Calculated properties

According to PET-MAD-S 1.6 (machine-learned potential), Sc3AlN4 (R-3m) has an average volume per atom of 11 A^3/atom.